{"formula": "aqueous [Cd(C3H4N2)2(H2O)4]²⁺", "case": "octahedral, singlet, ligand bound by 2 ring N, protonated at ring N ×2; ligand, in any protonation state: imidazole", "xc": "B3LYP-D4/C-PCM with no outer waters", "Cd–N(ring) bond length [Å]": 2.264, "distance from Cd to the nearest coordinated water oxygen [Å]": 2.400, "max. cadmium–water bond length r(Cd–Ow) [Å]": 2.413}